{"formula": "Cs3SO4H", "sg": "P-43m, No. 215", "xc": "r2SCAN", "B_0 [GPa]": 22}
{"formula": "ZnAuAgGeTe4", "sg": "I-4, No. 82", "xc": "PET-OMAD-S (machine-learned potential)", "B_0 [GPa]": 50}
{"formula": "C7H4Cl2O", "sg": "P21, No. 4", "xc": "rVV10", "B_0 [GPa]": 14}
{"formula": "Ag2Pd5S", "sg": "I4mm, No. 107", "xc": "PET-OMat-S (machine-learned potential)", "B_0 [GPa]": 111}
{"formula": "Ga4Al2SbPAs4", "sg": "Cm, No. 8", "xc": "MACE-MPA-0 (machine-learned potential)", "B_0 [GPa]": 67}
{"formula": "Sc2CI2", "sg": "R-3m, No. 166", "case": "started as C2/m", "xc": "SevenNet-l3i5+D3(BJ) (machine-learned potential)", "B_0 [GPa]": 60}
{"formula": "TiLiNO", "sg": "Pmmn, No. 59", "xc": "PBEsol", "B_0 [GPa]": 154}
{"formula": "ZnFe2Sc2", "sg": "Immm, No. 71", "xc": "PET-OMat-S (machine-learned potential)", "B_0 [GPa]": 93}
{"formula": "Rh4MoTi5", "sg": "P4/mmm, No. 123", "xc": "MACE-MPA-0 (machine-learned potential)", "B_0 [GPa]": 168}
{"formula": "VBaAsO6", "sg": "P-31m, No. 162", "xc": "PET-MAD-S 1.6+D3(BJ) (machine-learned potential)", "B_0 [GPa]": 112}
{"formula": "VHfF6", "sg": "Fm-3m, No. 225", "xc": "WC", "B_0 [GPa]": 84}
{"formula": "Ga3AgFe2", "sg": "P4/mmm, No. 123", "xc": "MACE-MPA-0 (machine-learned potential)", "remark": "doubtful: it relaxed to a cell whose proportions differ from the given one's by over 8%", "B_0 [GPa]": 104}